TiRhPtCu (Pmmm, #47), under 4.5 GPa pressure by DFT-PBEsol => calculated Eg 0.00 eV
Mg₂Zn₅O₇ (Imm2, #44) by DFT-r2SCAN => calculated Eg 1.77 eV
HRhS₂ (Pmn2₁, #31) by HSE06+D3(BJ) => calculated Eg 1.41 eV
Mg2ScAs2 (P-3m1), -2% biaxial strain in the (10-10) plane by HSE06+D3(BJ) => calculated Eg 0.00 eV
TiAgF₆ (P1̄, #2) by TM => calculated Eg 0.43 eV
CsScO₂ (R3̄m, #166) by DFT-PBEsol => calculated Eg 2.19 eV
La₄RhAg₃ (Pmm2, #25), -1.5% biaxial strain parallel to (100) by DFT-HSE06 => calculated Eg 0.00 eV
C₂₆H₁₆O₂ (P2₁/c, #14), under 0.5 GPa pressure by r2SCAN+D3(BJ) => calculated Eg 1.91 eV